When a Zn atom (bonded to 3 O at 1.84 to 1.97 Å) in amorphous InGaZnO4 quenched at 270 K/ps (melt-quench model no. 3, without defects) is calculated with HSE06 on r2SCAN geometries (remark: such values missed their lab check; a learned potential made the glass), the ⁶⁷Zn quadrupolar coupling constant C_Q is 48.1 MHz.